Task: estimate the r2SCAN0 result for stannite-type ZnCu2GeTe4.
Answer: calculated energy gap between occupied and unoccupied states 1.327 eV

Q: What does HSE06 hybrid DFT give for Ti substituting for Mo in wolframite-type MgMoO4 (P2/c) (1 in 4)?
A: The calculated energy gap between occupied and unoccupied states is 2.108 eV, the total spin moment ms of the cell is 2 Bohr magnetons and the largest single-site spin moment (m_max) is 0.817 Bohr magnetons.

Task: estimate the DFT (PBEsol) result for Cr substituting for Mn in MnO2 (Fd-3m) (1 in 8) (remark: not the ground state).
Answer: calculated energy gap between occupied and unoccupied states 0.000 eV

Task: estimate the GAM result for Ga7As2Sb5 (#8).
Answer: calculated energy gap between occupied and unoccupied states 0.000 eV

Q: What does DFT (PBEsol) give for the point defect Si_{As} (site 3 of 3) in In4PAs3 (#17) (1 out of 12)?
A: The calculated energy gap between occupied and unoccupied states is 0.000 eV.

Task: estimate the HSE06 hybrid DFT result for the neutral point defect F_{i} in AuAsO3 (#12) (supercell size: 30 atoms).
Answer: calculated energy gap between occupied and unoccupied states 0.000 eV

Q: What does rMS-RPBEl give for a neutral Sb-on-In antisite (site 3 of 3) in In3AlPSb3 (Pmm2) (32-atom cell)?
A: The calculated energy gap between occupied and unoccupied states is 0.000 eV.

Q: What does rev-vdW-DF2+U give for the neutral point defect V_{Se} in Cr2S3Se (#156) (supercell size: 24 atoms) (remark: doubtful: the moment doesn't fit the electron count, so bands are partly filled on this k-mesh)?
A: The calculated energy gap between occupied and unoccupied states is 0.000 eV.

Task: estimate the HSE06 hybrid DFT result for the point defect Sn_{Sb} (site 1 of 3) in Al2In2PSb3 (#6) (1 out of 12).
Answer: calculated energy gap between occupied and unoccupied states 0.000 eV

Q: What does vdW-DF2 give for the point defect O_{N} (site 2 of 8) in In2Zn3Ge3N8 (#6) (1 out of 16)?
A: The calculated energy gap between occupied and unoccupied states is 0.000 eV.

Task: estimate the HSE06 hybrid DFT result for vanadium on the gallium site in TlSe-type GaInTe2 (1 out of 8).
Answer: calculated energy gap between occupied and unoccupied states 0.122 eV, total spin moment ms of the cell 2 Bohr magnetons and largest single-site spin moment (m_max) 2.101 Bohr magnetons

Task: estimate the DFT (PBEsol) result for the point defect Hg_{Ag} in delafossite silver gallium oxide (#166) (x_Hg = 25%).
Answer: calculated energy gap between occupied and unoccupied states 0.000 eV

Task: estimate the HSE06 hybrid DFT result for the neutral point defect V_{As} in Ag2Ba2AsSb (#187) (supercell size: 24 atoms).
Answer: calculated energy gap between occupied and unoccupied states 0.000 eV

Task: estimate the RS-DDH result for the point defect Pd_{Hf} in scheelite-type hafnium germanate (1 out of 8).
Answer: calculated energy gap between occupied and unoccupied states 3.052 eV

Q: What does DFT (PBEsol) give for the point defect Rh_{Pd} in L12 SnPd3 (#221) (1 out of 24)?
A: The calculated energy gap between occupied and unoccupied states is 0.000 eV.

Task: estimate the HSE03 result for the point defect Sb_{Te} (site 5 of 6) in ZnCd4MgTe6 (#156) (x_Sb = 4.17%).
Answer: calculated energy gap between occupied and unoccupied states 0.000 eV